crystal, symmetry, system, theory, "distance from the Te atom to its nearest neighbour, Se (charge +2) [Å]", displacement of the Te atom from the lattice site (charge +2) [Å], "distance from the Te atom to its nearest neighbour, Sb (charge 0) [Å]", displacement of the Te atom from the lattice site (charge 0) [Å]
orthorhombic Sb2Se3, Pnma, "Te on Se's site, on the 4c site with 3 Sb neighbours at a mean 2.87 Å", DFT-HSE06, 2.57, 0.75, 2.85, 0.11